A Si atom (bonded to N and 3 C) of intact adsorbed SiMe3(NMe2) on bare monoclinic ZrO2(-111) (coverage 0.75 per nm²) was studied in r2SCAN on r2SCAN+rVV10 geometries, where its Bader charge of Si (ground state) equals 2.84 e, its Bader charge of Si (with the core hole, counting its charge) equals 2.03 e and its adsorbate's gain of Bader electrons with the core hole (which overstates the charge transfer) equals 0.10.